Simulation summary

ZrTa4C5 [#166], neutral missing C atom (v_{C}) (site 3 of 3), 40-atom cell, from the pure elements by SevenNet-0 (machine-learned potential) → formation energy 0.75 eV
Ca6AsNSb2 [#225] by WC → calculated band gap 0.58 eV